DFT results

| Crystal | Symmetry | Case | Functional | Remark | Highest power factor normalised by the relaxation time at 300 K [×10¹⁰ W/(m K² s)] | Highest power factor normalised by the relaxation time at 600 K [×10¹⁰ W/(m K² s)] | Highest power factor normalised by the relaxation time at 900 K [×10¹⁰ W/(m K² s)] |
|---|---|---|---|---|---|---|---|
| half-Heusler ZrNiGe | F-43m | electrons | r²SCAN + spin-orbit coupling | The undoped crystal's own electrons and holes change the coefficient by 10 μV/K or more up to 10¹⁸ per cm³ at 600 K and up to 10¹⁹ at 900 K, and the second set's often at heavier doping and lower temperature too. Those values hang on the gap, and on giving electrons and holes the same relaxation time. HSE06 gives these bands a gap of 0.82 eV | 18 | 47 | 81 |